Simulation summary

Task: estimate the DFT-PBEsol result for the Ni adatom on Ni/Si-terminated fluorite NiSi2(110) (without surface reconstruction) (remark: the same calculation in r2SCAN missed its lab check on pure metals' adatoms; which defect holds an off-stoichiometry is unsure; this ideal face wouldn't be stable in equilibrium).
Answer: activation energy of diffusion, formation plus migration (along [-110], stoichiometric crystal at 300 °C) 2.40 eV